Relaxed structures from a DFT study of these cases:
- a layer of atomic N on the Si-terminated NbSi2(10-12) surface; 9.8 N atoms/nm²
- subsurface interstitial N under the Si-terminated NbSi2(10-12) surface
- inward diffusion of N at the Si-terminated NbSi2(10-12) surface
- outward diffusion of N at the Si-terminated NbSi2(10-12) surface
- the transition state for diffusion of N into the Si-terminated NbSi2(10-12) surface

They can include metastable forms, forms that only their symmetry keeps from distorting, and reference structures, such as a clean host or a free molecule. Many lattices were held, and may come from another functional. Learned potentials proposed many of the starting structures, and made any amorphous part.

A slab (10 N, 24 Nb and 52 Si atoms), relaxed in rev-vdW-DF2 with the first 24 atoms held:
86
Lattice="9.6135 0 0 0 10.6258 0 0 0 23.9" pbc="T T F"
Si 1.15 6.619 5.537
Si 5.957 6.619 5.537
Si 3.553 10.208 5.5
Si 8.36 10.208 5.5
Si 2.403 2.51 5.987
Si 7.21 2.51 5.987
Si 3.657 5.579 6.362
Si 8.464 5.579 6.362
Nb 1.202 9.098 6.381
Nb 6.008 9.098 6.381
Nb 0 1.47 6.812
Nb 4.807 1.47 6.812
Nb 1.202 4.468 7.243
Nb 6.008 4.468 7.243
Si 3.657 7.987 7.262
Si 8.464 7.987 7.262
Si 2.403 0.43 7.637
Si 7.21 0.43 7.637
Si 3.553 3.358 8.124
Si 8.36 3.358 8.124
Si 1.15 6.947 8.087
Si 5.957 6.947 8.087
Si 0 9.874 8.573
Si 4.807 9.874 8.573
Si 1.256 2.306 8.924
Si 6.065 2.306 8.905
Nb 3.591 5.834 8.98
Nb 8.4 5.834 8.982
Nb 2.398 8.829 9.414
Nb 7.195 8.814 9.43
Nb 3.613 1.198 9.843
Si 1.238 4.713 9.811
Si 6.052 4.731 9.821
Nb 8.405 1.199 9.852
Si 4.81 7.804 10.231
Si 9.603 7.804 10.205
Si 3.537 3.691 10.648
Si 1.126 0.08 10.727
Si 8.348 3.694 10.666
Si 5.948 0.067 10.757
Si 2.393 6.627 11.157
Si 7.199 6.633 11.189
Nb 1.17 2.575 11.546
Nb 6.013 2.588 11.493
Si 3.641 9.671 11.585
Si 8.439 9.662 11.576
Nb 9.601 5.594 11.933
Nb 4.825 5.585 11.973
Si 3.554 1.465 12.417
Si 8.414 1.456 12.445
Nb 1.203 8.564 12.39
Nb 5.967 8.524 12.499
Si 2.384 4.563 12.724
Si 7.216 4.585 12.839
Si 5.836 0.786 13.317
Si 3.585 7.444 13.283
Si 1.077 0.397 13.365
Si 8.454 7.439 13.372
Si 4.679 3.421 13.507
Si 9.544 3.433 13.609
Si 1.218 6.362 14.171
N 5.979 9.901 14.154
Nb 8.252 9.896 14.209
Nb 3.635 10.021 14.22
Si 6.164 6.394 14.287
Nb 2.419 2.325 14.679
Nb 7.28 2.37 14.707
Si 1.489 8.769 14.895
Nb 3.528 5.182 14.997
Nb 8.596 5.301 15.012
Si 5.883 8.666 15.406
N 3.74 0.996 15.573
Si 4.954 2.17 15.593
N 8.1 0.946 15.676
N 5.337 5.792 15.774
Si 3.266 7.619 15.848
Si 0.126 0.582 15.899
N 0.212 9.415 15.914
N 2.328 4.017 15.97
Si 8.714 7.825 16.079
N 7.373 8.838 16.101
N 4.385 8.864 16.127
Si 0.65 3.597 16.286
N 1.046 1.884 16.403
Si 6.549 4.664 16.358
N 5.972 3.079 16.578

A slab (10 N, 24 Nb and 52 Si atoms), relaxed in rev-vdW-DF2 with the first 24 atoms held:
86
Lattice="9.6135 0 0 0 10.6258 0 0 0 23.9" pbc="T T F"
Si 1.15 6.619 5.537
Si 5.957 6.619 5.537
Si 3.553 10.208 5.5
Si 8.36 10.208 5.5
Si 2.403 2.51 5.987
Si 7.21 2.51 5.987
Si 3.657 5.579 6.362
Si 8.464 5.579 6.362
Nb 1.202 9.098 6.381
Nb 6.008 9.098 6.381
Nb 0 1.47 6.812
Nb 4.807 1.47 6.812
Nb 1.202 4.468 7.243
Nb 6.008 4.468 7.243
Si 3.657 7.987 7.262
Si 8.464 7.987 7.262
Si 2.403 0.43 7.637
Si 7.21 0.43 7.637
Si 3.553 3.358 8.124
Si 8.36 3.358 8.124
Si 1.15 6.947 8.087
Si 5.957 6.947 8.087
Si 0 9.874 8.573
Si 4.807 9.874 8.573
Si 1.254 2.308 8.923
Si 6.06 2.31 8.924
Nb 3.594 5.838 8.988
Nb 8.393 5.833 8.988
Nb 2.403 8.826 9.417
Nb 7.202 8.816 9.411
Nb 3.609 1.197 9.837
Nb 8.413 1.199 9.831
Si 1.23 4.721 9.816
Si 6.049 4.732 9.833
Si 0.002 7.795 10.21
Si 4.822 7.805 10.253
Si 1.149 0.098 10.708
Si 5.943 0.08 10.654
Si 3.536 3.685 10.659
Si 8.331 3.692 10.678
Si 2.401 6.63 11.17
Si 7.192 6.642 11.195
Nb 1.169 2.6 11.544
Si 8.472 9.654 11.535
Nb 5.987 2.56 11.569
Si 3.661 9.692 11.589
Nb 4.812 5.572 11.981
Nb 9.587 5.591 11.97
Si 8.464 1.444 12.41
Si 3.546 1.475 12.423
Nb 1.213 8.574 12.387
Nb 5.999 8.571 12.527
Si 2.385 4.595 12.716
Si 7.179 4.565 12.874
Si 6.011 0.417 13.133
Si 1.098 0.439 13.307
Si 3.615 7.496 13.279
Si 8.432 7.463 13.394
Si 4.623 3.358 13.572
Si 9.501 3.398 13.652
Nb 8.434 9.931 14.104
Si 1.201 6.365 14.207
Si 6.174 6.408 14.267
Nb 3.571 10.102 14.262
Nb 7.187 2.232 14.612
Nb 2.326 2.386 14.71
N 5.62 0.517 14.927
Si 1.482 8.722 14.909
Nb 3.521 5.219 14.974
Nb 8.55 5.308 15.02
Si 5.885 9.303 15.266
N 8.273 0.992 15.51
N 5.359 5.756 15.742
N 3.266 0.971 15.799
Si 4.754 1.79 15.751
Si 3.403 7.724 15.822
Si 0.262 0.645 15.908
N 0.274 9.473 15.931
N 2.29 4.109 15.951
N 7.355 9.082 15.972
Si 8.615 7.977 16.057
N 4.445 9.015 16.093
Si 0.605 3.71 16.315
Si 6.485 4.502 16.261
N 5.881 2.899 16.372
N 0.957 2.026 16.536

A slab (10 N, 24 Nb and 52 Si atoms), relaxed in rev-vdW-DF2 with the first 24 atoms held:
86
Lattice="9.6135 0 0 0 10.6258 0 0 0 23.9" pbc="T T F"
Si 1.15 6.619 5.537
Si 5.957 6.619 5.537
Si 3.553 10.208 5.5
Si 8.36 10.208 5.5
Si 2.403 2.51 5.987
Si 7.21 2.51 5.987
Si 3.657 5.579 6.362
Si 8.464 5.579 6.362
Nb 1.202 9.098 6.381
Nb 6.008 9.098 6.381
Nb 0 1.47 6.812
Nb 4.807 1.47 6.812
Nb 1.202 4.468 7.243
Nb 6.008 4.468 7.243
Si 3.657 7.987 7.262
Si 8.464 7.987 7.262
Si 2.403 0.43 7.637
Si 7.21 0.43 7.637
Si 3.553 3.358 8.124
Si 8.36 3.358 8.124
Si 1.15 6.947 8.087
Si 5.957 6.947 8.087
Si 0 9.874 8.573
Si 4.807 9.874 8.573
Si 1.262 2.304 8.913
Si 6.062 2.305 8.909
Nb 3.591 5.834 8.993
Nb 8.4 5.839 8.985
Nb 2.393 8.822 9.413
Nb 7.191 8.823 9.422
Nb 3.611 1.196 9.84
Nb 8.414 1.201 9.829
Si 1.237 4.713 9.824
Si 6.062 4.721 9.827
Si 4.814 7.797 10.24
Si 9.605 7.803 10.196
Si 1.125 0.089 10.712
Si 5.948 0.072 10.729
Si 3.543 3.688 10.663
Si 8.376 3.705 10.659
Si 2.389 6.611 11.178
Si 7.205 6.636 11.187
Nb 1.183 2.571 11.531
Nb 6.028 2.567 11.494
Si 3.623 9.702 11.566
Si 8.445 9.691 11.553
Nb 4.844 5.547 11.976
Nb 0.028 5.607 12.011
Si 3.58 1.473 12.423
Si 8.442 1.473 12.407
Nb 1.18 8.588 12.366
Nb 5.935 8.531 12.536
Si 2.42 4.478 12.773
Si 7.26 4.544 12.812
Si 5.914 0.44 13.247
Si 3.542 7.501 13.18
Si 1.052 0.424 13.333
Si 8.38 7.509 13.324
Si 4.786 3.313 13.536
Si 9.589 3.403 13.645
Si 6.195 6.288 14.236
Si 1.098 6.63 14.244
Nb 8.275 9.989 14.166
Nb 3.55 10.058 14.23
Nb 7.19 2.294 14.53
Nb 2.371 2.3 14.657
N 2.876 6.729 14.712
Si 1.353 8.969 14.934
Nb 8.623 5.324 15.01
Nb 3.694 4.96 15.107
Si 5.784 8.654 15.113
N 3.658 1.001 15.603
N 8.004 0.989 15.669
Si 4.987 2.031 15.653
N 5.405 5.762 15.79
N 4.348 8.88 15.913
N 7.192 8.997 15.923
N 2.384 3.944 16.049
N 0.061 9.5 15.986
Si 9.563 0.627 16.113
Si 8.528 7.955 16.057
Si 0.669 3.611 16.279
Si 6.571 4.553 16.313
Si 3.008 7.902 16.307
N 0.974 1.886 16.444
N 5.854 3.052 16.666

A slab (10 N, 24 Nb and 52 Si atoms), relaxed in rev-vdW-DF2 with the first 24 atoms held:
86
Lattice="9.6135 0 0 0 10.6258 0 0 0 23.9" pbc="T T F"
Si 1.15 6.619 5.537
Si 5.957 6.619 5.537
Si 3.553 10.208 5.5
Si 8.36 10.208 5.5
Si 2.403 2.51 5.987
Si 7.21 2.51 5.987
Si 3.657 5.579 6.362
Si 8.464 5.579 6.362
Nb 1.202 9.098 6.381
Nb 6.008 9.098 6.381
Nb 0 1.47 6.812
Nb 4.807 1.47 6.812
Nb 1.202 4.468 7.243
Nb 6.008 4.468 7.243
Si 3.657 7.987 7.262
Si 8.464 7.987 7.262
Si 2.403 0.43 7.637
Si 7.21 0.43 7.637
Si 3.553 3.358 8.124
Si 8.36 3.358 8.124
Si 1.15 6.947 8.087
Si 5.957 6.947 8.087
Si 0 9.874 8.573
Si 4.807 9.874 8.573
Si 1.254 2.304 8.918
Si 6.065 2.308 8.905
Nb 3.588 5.837 8.985
Nb 8.395 5.842 8.978
Nb 2.404 8.819 9.422
Nb 7.198 8.821 9.427
Nb 3.61 1.19 9.842
Nb 8.411 1.198 9.836
Si 1.237 4.718 9.818
Si 6.058 4.733 9.824
Si 9.608 7.802 10.21
Si 4.824 7.804 10.251
Si 3.527 3.698 10.646
Si 1.133 0.075 10.717
Si 5.946 0.072 10.729
Si 8.357 3.698 10.65
Si 2.393 6.623 11.156
Si 7.212 6.644 11.196
Nb 1.192 2.565 11.535
Nb 6.024 2.574 11.479
Si 3.635 9.649 11.628
Si 8.441 9.668 11.568
Nb 4.813 5.59 11.984
Nb 9.6 5.589 11.978
Si 3.562 1.419 12.401
Si 8.428 1.495 12.426
Nb 1.195 8.552 12.392
Nb 5.988 8.548 12.549
Si 7.248 4.549 12.805
Si 2.354 4.559 12.781
Si 5.945 0.447 13.221
Si 1.035 0.403 13.307
Si 3.585 7.494 13.277
Si 4.591 3.398 13.37
Si 8.462 7.457 13.414
Si 0.003 3.413 13.696
Si 1.223 6.341 14.239
Si 6.222 6.353 14.194
Nb 8.304 9.98 14.153
Nb 3.639 10.246 14.427
Nb 2.331 2.268 14.489
Nb 7.155 2.365 14.564
Si 1.464 8.799 14.898
N 5.271 3.317 14.978
Nb 3.7 5.301 14.972
Nb 8.579 5.269 15.034
Si 5.846 8.723 15.202
N 8.128 1.074 15.584
N 3.775 1.193 15.643
N 5.484 5.92 15.775
Si 0.133 0.688 15.9
Si 3.3 7.73 15.857
N 7.295 9.048 15.943
N 0.213 9.522 15.919
N 2.82 3.783 16.109
Si 8.63 8.017 16.125
N 4.448 8.977 16.11
Si 1.008 3.653 16.343
N 1.119 1.91 16.428
Si 4.31 2.705 16.395
Si 6.268 4.348 16.369
N 5.459 3.328 17.487

A slab (10 N, 24 Nb and 52 Si atoms), relaxed in rev-vdW-DF2 with the first 24 atoms held:
86
Lattice="9.6135 0 0 0 10.6258 0 0 0 23.9" pbc="T T F"
Si 1.15 6.619 5.537
Si 5.957 6.619 5.537
Si 3.553 10.208 5.5
Si 8.36 10.208 5.5
Si 2.403 2.51 5.987
Si 7.21 2.51 5.987
Si 3.657 5.579 6.362
Si 8.464 5.579 6.362
Nb 1.202 9.098 6.381
Nb 6.008 9.098 6.381
Nb 0 1.47 6.812
Nb 4.807 1.47 6.812
Nb 1.202 4.468 7.243
Nb 6.008 4.468 7.243
Si 3.657 7.987 7.262
Si 8.464 7.987 7.262
Si 2.403 0.43 7.637
Si 7.21 0.43 7.637
Si 3.553 3.358 8.124
Si 8.36 3.358 8.124
Si 1.15 6.947 8.087
Si 5.957 6.947 8.087
Si 0 9.874 8.573
Si 4.807 9.874 8.573
Si 1.254 2.305 8.931
Si 6.052 2.297 8.898
Nb 3.594 5.836 8.996
Nb 8.402 5.839 8.984
Nb 2.396 8.821 9.405
Nb 7.196 8.821 9.418
Nb 8.403 1.198 9.83
Si 1.237 4.711 9.809
Si 6.066 4.726 9.835
Nb 3.608 1.191 9.851
Si 9.608 7.818 10.198
Si 4.821 7.807 10.251
Si 1.144 0.104 10.711
Si 5.936 0.056 10.717
Si 3.529 3.683 10.666
Si 8.327 3.695 10.677
Si 2.407 6.627 11.162
Si 7.193 6.657 11.175
Nb 5.97 2.515 11.469
Si 8.444 9.695 11.544
Nb 1.175 2.61 11.561
Si 3.635 9.647 11.574
Nb 9.604 5.621 11.944
Nb 4.871 5.544 12.063
Si 3.548 1.425 12.445
Si 8.467 1.493 12.402
Nb 1.202 8.578 12.387
Nb 5.961 8.57 12.537
Si 2.339 4.61 12.765
Si 7.379 4.873 12.982
N 6.031 3.797 13.151
Si 1.074 0.44 13.345
Si 5.909 0.45 13.251
Si 3.555 7.471 13.295
Si 8.476 7.53 13.366
Si 4.407 3.381 13.574
Si 9.539 3.472 13.671
Nb 8.327 10.013 14.13
Si 1.197 6.45 14.172
Nb 3.559 10.013 14.257
Si 6.231 6.47 14.416
Nb 7.172 2.3 14.548
Nb 2.382 2.323 14.776
Si 1.416 8.806 14.91
Nb 3.39 5.236 15.066
Nb 8.621 5.442 15.113
Si 5.826 8.772 15.195
N 8.157 1.067 15.584
Si 4.932 1.893 15.587
N 3.578 0.895 15.698
N 5.284 5.616 15.65
Si 0.129 0.632 15.949
Si 3.252 7.74 15.882
N 7.276 9.163 15.916
N 0.178 9.486 15.956
N 2.33 4.012 16.094
Si 8.545 8.035 16.069
N 4.442 8.921 16.131
Si 6.52 4.546 16.319
N 5.909 2.963 16.435
Si 0.642 3.644 16.378
N 1.014 1.922 16.51

A slab (10 N, 24 Nb and 52 Si atoms), relaxed in rev-vdW-DF2 with the first 24 atoms held:
86
Lattice="9.6135 0 0 0 10.6258 0 0 0 23.9" pbc="T T F"
Si 1.15 6.619 5.537
Si 5.957 6.619 5.537
Si 3.553 10.208 5.5
Si 8.36 10.208 5.5
Si 2.403 2.51 5.987
Si 7.21 2.51 5.987
Si 3.657 5.579 6.362
Si 8.464 5.579 6.362
Nb 1.202 9.098 6.381
Nb 6.008 9.098 6.381
Nb 0 1.47 6.812
Nb 4.807 1.47 6.812
Nb 1.202 4.468 7.243
Nb 6.008 4.468 7.243
Si 3.657 7.987 7.262
Si 8.464 7.987 7.262
Si 2.403 0.43 7.637
Si 7.21 0.43 7.637
Si 3.553 3.358 8.124
Si 8.36 3.358 8.124
Si 1.15 6.947 8.087
Si 5.957 6.947 8.087
Si 0 9.874 8.573
Si 4.807 9.874 8.573
Si 1.259 2.308 8.933
Si 6.073 2.285 8.93
Nb 8.418 5.818 8.943
Nb 3.576 5.812 8.967
Nb 2.387 8.847 9.443
Nb 7.165 8.786 9.488
Nb 8.417 1.195 9.849
Si 1.24 4.725 9.824
Si 6.03 4.676 9.796
Nb 3.608 1.207 9.864
Si 4.704 7.837 10.026
Si 9.593 7.805 10.239
Si 1.139 0.111 10.749
Si 3.556 3.71 10.678
Si 8.386 3.683 10.682
Si 5.933 0.109 10.787
Si 7.335 6.359 11.142
N 6.024 7.497 11.13
Si 2.419 6.655 11.174
Nb 6.013 2.602 11.546
Nb 1.192 2.607 11.565
Si 3.652 9.693 11.648
Si 8.475 9.71 11.606
Nb 9.612 5.629 11.999
Nb 4.862 5.655 11.967
Nb 1.211 8.585 12.412
Si 3.589 1.497 12.466
Si 8.454 1.493 12.457
Si 2.412 4.598 12.747
Nb 5.974 8.709 12.791
Si 7.225 4.575 12.903
Si 5.955 0.575 13.347
Si 3.559 7.521 13.336
Si 1.094 0.461 13.371
Si 8.451 7.507 13.443
Si 4.718 3.445 13.563
Si 9.591 3.44 13.685
Si 1.242 6.387 14.214
Nb 8.342 9.999 14.204
Si 6.251 6.425 14.315
Nb 3.6 10.102 14.357
Nb 2.416 2.396 14.692
Nb 7.26 2.358 14.688
Si 1.46 8.775 14.924
Nb 3.546 5.249 15.006
Nb 8.614 5.356 15.05
Si 5.861 8.8 15.377
Si 4.962 2.127 15.628
N 3.683 1.027 15.677
N 8.205 1.036 15.66
N 5.375 5.833 15.762
Si 3.302 7.735 15.901
Si 0.212 0.656 15.964
N 2.379 4.09 15.998
N 0.25 9.496 15.975
Si 8.637 8.008 16.129
N 7.329 9.088 16.097
N 4.428 8.964 16.234
Si 0.696 3.662 16.327
Si 6.554 4.67 16.356
N 1.098 1.959 16.507
N 5.963 3.093 16.579

A slab (10 N, 24 Nb and 52 Si atoms), relaxed in rev-vdW-DF2 with the first 24 atoms held:
86
Lattice="9.6135 0 0 0 10.6258 0 0 0 23.9" pbc="T T F"
Si 1.15 6.619 5.537
Si 5.957 6.619 5.537
Si 3.553 10.208 5.5
Si 8.36 10.208 5.5
Si 2.403 2.51 5.987
Si 7.21 2.51 5.987
Si 3.657 5.579 6.362
Si 8.464 5.579 6.362
Nb 1.202 9.098 6.381
Nb 6.008 9.098 6.381
Nb 0 1.47 6.812
Nb 4.807 1.47 6.812
Nb 1.202 4.468 7.243
Nb 6.008 4.468 7.243
Si 3.657 7.987 7.262
Si 8.464 7.987 7.262
Si 2.403 0.43 7.637
Si 7.21 0.43 7.637
Si 3.553 3.358 8.124
Si 8.36 3.358 8.124
Si 1.15 6.947 8.087
Si 5.957 6.947 8.087
Si 0 9.874 8.573
Si 4.807 9.874 8.573
Si 1.252 2.306 8.92
Si 6.067 2.296 8.918
Nb 3.601 5.827 8.988
Nb 8.394 5.835 8.993
Nb 2.398 8.825 9.422
Nb 7.192 8.837 9.415
Nb 3.601 1.187 9.849
Nb 8.417 1.205 9.831
Si 1.243 4.722 9.811
Si 6.057 4.706 9.807
Si 4.82 7.803 10.236
Si 9.597 7.803 10.194
Si 3.526 3.662 10.643
Si 1.143 0.097 10.713
Si 5.932 0.072 10.74
Si 8.35 3.695 10.691
Si 2.406 6.642 11.177
Si 7.206 6.638 11.212
Nb 1.181 2.587 11.54
Nb 5.997 2.566 11.518
Si 3.623 9.659 11.601
Si 8.44 9.664 11.554
Nb 4.802 5.541 11.922
Nb 0.001 5.62 11.951
Si 3.59 1.465 12.438
Si 8.458 1.465 12.404
Nb 1.148 8.575 12.38
Nb 5.969 8.551 12.558
Si 2.387 4.57 12.707
Si 7.23 4.59 12.832
Si 5.943 0.449 13.286
Si 1.087 0.452 13.322
Si 3.544 7.56 13.334
Si 8.41 7.478 13.406
Si 4.724 3.363 13.585
Si 9.545 3.433 13.645
N 5.151 6.699 13.613
Si 1.179 6.39 14.181
Nb 8.35 10.007 14.157
Nb 3.584 10.058 14.294
Nb 7.236 2.341 14.585
Nb 2.407 2.389 14.654
Si 1.428 8.764 14.891
Nb 3.593 5.241 14.972
Nb 8.537 5.328 15.042
Si 6.267 6.517 14.978
Si 5.932 8.814 15.385
N 8.298 1.101 15.516
Si 4.98 1.952 15.61
N 3.614 0.977 15.656
Si 0.289 0.72 15.869
N 2.342 4.16 15.905
Si 3.269 7.772 15.918
N 0.282 9.568 15.953
N 5.292 5.53 16.082
N 7.359 9.369 16.063
N 4.434 8.987 16.153
Si 0.682 3.7 16.256
Si 8.611 8.209 16.251
N 1.12 2.02 16.505
Si 6.571 4.405 16.456
N 6.025 2.813 16.601

A slab (10 N, 24 Nb and 52 Si atoms), relaxed in rev-vdW-DF2 with the first 24 atoms held:
86
Lattice="9.6135 0 0 0 10.6258 0 0 0 23.9" pbc="T T F"
Si 1.15 6.619 5.537
Si 5.957 6.619 5.537
Si 3.553 10.208 5.5
Si 8.36 10.208 5.5
Si 2.403 2.51 5.987
Si 7.21 2.51 5.987
Si 3.657 5.579 6.362
Si 8.464 5.579 6.362
Nb 1.202 9.098 6.381
Nb 6.008 9.098 6.381
Nb 0 1.47 6.812
Nb 4.807 1.47 6.812
Nb 1.202 4.468 7.243
Nb 6.008 4.468 7.243
Si 3.657 7.987 7.262
Si 8.464 7.987 7.262
Si 2.403 0.43 7.637
Si 7.21 0.43 7.637
Si 3.553 3.358 8.124
Si 8.36 3.358 8.124
Si 1.15 6.947 8.087
Si 5.957 6.947 8.087
Si 0 9.874 8.573
Si 4.807 9.874 8.573
Si 1.263 2.304 8.912
Si 6.063 2.3 8.919
Nb 3.591 5.846 8.983
Nb 8.399 5.835 8.979
Nb 2.404 8.827 9.41
Nb 7.195 8.828 9.431
Nb 8.41 1.193 9.839
Si 1.254 4.712 9.796
Si 6.038 4.725 9.828
Nb 3.613 1.198 9.859
Si 0.001 7.811 10.209
Si 4.808 7.816 10.269
Si 8.333 3.675 10.642
Si 1.138 0.08 10.724
Si 3.551 3.693 10.653
Si 5.936 0.071 10.766
Si 7.161 6.648 11.133
Si 2.374 6.654 11.154
Nb 1.176 2.578 11.515
Nb 5.987 2.569 11.529
Si 3.621 9.672 11.601
Si 8.445 9.657 11.571
Nb 9.575 5.567 11.886
Nb 4.786 5.606 11.991
Si 8.437 1.442 12.408
Nb 1.159 8.609 12.439
Si 3.553 1.47 12.46
Nb 6 8.555 12.577
Si 2.371 4.559 12.69
Si 7.186 4.558 12.761
Si 5.927 0.44 13.337
Si 8.386 7.363 13.335
Si 3.506 7.511 13.324
Si 1.103 0.488 13.418
Si 4.658 3.401 13.556
Si 9.566 3.409 13.582
Si 1.124 6.31 14.106
Si 6.15 6.336 14.223
Nb 3.527 10.029 14.225
Nb 8.408 9.973 14.175
N 0.235 8.076 14.427
Nb 7.192 2.4 14.556
Nb 2.381 2.456 14.793
Nb 8.521 5.198 14.903
Nb 3.514 5.321 14.957
Si 5.93 8.758 15.19
Si 1.369 9.083 15.348
N 8.235 1.095 15.454
N 3.584 1.048 15.635
Si 4.966 2.018 15.596
N 5.361 5.789 15.741
Si 3.29 7.772 15.868
N 7.412 9.095 15.918
Si 0.223 0.94 15.967
N 2.364 4.205 16.003
N 4.496 8.971 16.052
Si 0.672 3.91 16.327
Si 6.514 4.586 16.329
N 0.32 9.914 16.455
N 0.999 2.239 16.619
N 5.928 3.011 16.557
Si 8.494 8.921 17.213

A slab (10 N, 24 Nb and 52 Si atoms), relaxed in rev-vdW-DF2 with the first 24 atoms held:
86
Lattice="9.6135 0 0 0 10.6258 0 0 0 23.9" pbc="T T F"
Si 1.15 6.619 5.537
Si 5.957 6.619 5.537
Si 3.553 10.208 5.5
Si 8.36 10.208 5.5
Si 2.403 2.51 5.987
Si 7.21 2.51 5.987
Si 3.657 5.579 6.362
Si 8.464 5.579 6.362
Nb 1.202 9.098 6.381
Nb 6.008 9.098 6.381
Nb 0 1.47 6.812
Nb 4.807 1.47 6.812
Nb 1.202 4.468 7.243
Nb 6.008 4.468 7.243
Si 3.657 7.987 7.262
Si 8.464 7.987 7.262
Si 2.403 0.43 7.637
Si 7.21 0.43 7.637
Si 3.553 3.358 8.124
Si 8.36 3.358 8.124
Si 1.15 6.947 8.087
Si 5.957 6.947 8.087
Si 0 9.874 8.573
Si 4.807 9.874 8.573
Si 1.264 2.301 8.907
Si 6.063 2.307 8.923
Nb 3.598 5.836 8.975
Nb 8.388 5.832 8.984
Nb 2.398 8.808 9.426
Nb 7.198 8.827 9.428
Nb 3.619 1.203 9.848
Nb 8.408 1.197 9.835
Si 1.235 4.717 9.804
Si 6.046 4.73 9.827
Si 4.813 7.805 10.248
Si 9.598 7.785 10.189
Si 1.129 0.084 10.711
Si 3.546 3.694 10.664
Si 8.344 3.692 10.664
Si 5.947 0.083 10.754
Si 2.41 6.585 11.154
Si 7.191 6.644 11.189
Nb 1.174 2.583 11.501
Nb 5.99 2.583 11.53
Si 3.655 9.685 11.568
Si 8.467 9.675 11.563
Nb 4.819 5.573 12
Nb 9.611 5.598 11.959
Nb 1.218 8.499 12.35
Si 3.573 1.504 12.448
Si 8.417 1.459 12.414
Nb 5.982 8.565 12.521
Si 2.383 4.558 12.752
Si 7.216 4.556 12.833
Si 5.921 0.446 13.312
Si 3.575 7.457 13.281
Si 8.422 7.457 13.381
Si 0.934 0.891 13.451
Si 4.76 3.403 13.611
Si 9.566 3.43 13.648
N 1.297 9.858 13.901
Si 1.196 6.359 14.213
Nb 3.491 10.04 14.212
Nb 8.476 9.97 14.206
Si 6.16 6.321 14.252
Nb 7.212 2.285 14.591
Nb 2.42 2.445 14.76
Nb 3.5 5.225 15.028
Nb 8.549 5.295 15.011
Si 5.863 8.775 15.079
Si 1.341 8.645 15.172
N 3.626 1.008 15.594
N 8.103 0.987 15.694
Si 4.988 2.015 15.651
N 5.357 5.774 15.769
Si 3.352 7.717 15.847
N 7.283 9.054 15.893
N 4.467 8.998 15.981
N 2.297 4.097 16.057
Si 8.524 7.938 16.157
N 0.165 9.444 16.224
Si -0.001 0.613 16.299
Si 6.498 4.544 16.316
Si 0.619 3.64 16.362
N 1.003 1.927 16.556
N 5.893 3.001 16.675

A slab (10 N, 24 Nb and 52 Si atoms), relaxed in rev-vdW-DF2 with the first 24 atoms held:
86
Lattice="9.6135 0 0 0 10.6258 0 0 0 23.9" pbc="T T F"
Si 1.15 6.619 5.537
Si 5.957 6.619 5.537
Si 3.553 10.208 5.5
Si 8.36 10.208 5.5
Si 2.403 2.51 5.987
Si 7.21 2.51 5.987
Si 3.657 5.579 6.362
Si 8.464 5.579 6.362
Nb 1.202 9.098 6.381
Nb 6.008 9.098 6.381
Nb 0 1.47 6.812
Nb 4.807 1.47 6.812
Nb 1.202 4.468 7.243
Nb 6.008 4.468 7.243
Si 3.657 7.987 7.262
Si 8.464 7.987 7.262
Si 2.403 0.43 7.637
Si 7.21 0.43 7.637
Si 3.553 3.358 8.124
Si 8.36 3.358 8.124
Si 1.15 6.947 8.087
Si 5.957 6.947 8.087
Si 0 9.874 8.573
Si 4.807 9.874 8.573
Si 1.263 2.296 8.92
Si 6.066 2.293 8.914
Nb 3.586 5.848 8.983
Nb 8.401 5.84 8.979
Nb 2.398 8.833 9.419
Nb 7.195 8.825 9.421
Nb 8.416 1.191 9.834
Si 1.261 4.71 9.798
Si 6.029 4.71 9.818
Nb 3.617 1.198 9.854
Si 0.011 7.817 10.245
Si 4.79 7.82 10.25
Si 3.552 3.698 10.646
Si 8.333 3.678 10.642
Si 1.15 0.073 10.757
Si 5.941 0.071 10.753
Si 7.133 6.629 11.111
Si 2.371 6.672 11.167
Nb 1.2 2.576 11.528
Nb 5.999 2.569 11.509
Si 3.623 9.686 11.616
Si 8.446 9.685 11.555
Nb 9.595 5.574 11.876
Nb 4.783 5.605 11.99
Si 8.461 1.46 12.407
Si 3.582 1.492 12.468
Nb 5.967 8.554 12.518
Nb 1.125 8.564 12.554
Si 2.389 4.558 12.716
Si 7.187 4.531 12.772
Si 8.305 7.392 13.14
Si 5.925 0.462 13.299
Si 1.191 0.463 13.383
Si 3.514 7.533 13.369
Si 9.564 3.414 13.547
Si 4.757 3.414 13.583
Si 1.221 6.259 14.092
Nb 8.44 9.944 14.116
Si 6.141 6.331 14.197
Nb 3.61 10.077 14.246
Nb 7.305 2.235 14.591
Nb 2.412 2.448 14.828
N 0.433 8.621 14.817
Nb 8.557 5.261 14.861
Nb 3.58 5.303 14.97
Si 6.077 8.731 15.151
N 8.317 0.939 15.604
N 3.668 1.113 15.627
Si 5.058 2.082 15.644
Si 8.765 7.625 15.648
N 5.41 5.799 15.762
Si 3.434 7.86 15.906
N 7.601 8.867 15.863
Si 1.598 9.366 15.862
N 2.349 4.245 15.976
N 4.682 9.026 16.028
Si 0.651 3.964 16.277
Si 6.585 4.578 16.273
Si 0.133 0.858 16.502
N 0.966 2.297 16.491
N 6.022 3.023 16.653
N 0.884 10.159 17.131
